Sr2HfTiO6 (space group P4/mcc) by GGA-PBE (remark: doubtful) => hole conductivity effective mass (directional harmonic mean) 1.964 mₑ
ordered HgS0.5Te0.5 (space group R-3m), cell parameters taken from Pb2STe by GGA-PBEsol => density of states N(E) averaged over approximately EF ± 0.2 eV 0.697 states/eV per atom, mean Fermi velocity ⟨vF⟩ 4.395 10⁵ m/s
CoNiGeSi (space group Pmm2) by rev-vdW-DF2 (remark: doubtful: it relaxed to a cell whose proportions differ from the given one's by over 8%) => average volume per atom 12.1 Å3/atom
TiVC (space group R3m) by GGA-PBE => K0 170 GPa